DFT results

GGA-PBEsol gives monoclinic In$_2$Ga$_5$Sb$_7$ [Cm] a bulk modulus of 48 GPa.

PET-OMat-S (machine-learned potential) gives rhombohedral Ir$_4$Ni [R$\bar{3}$m] a bulk modulus of 302 GPa.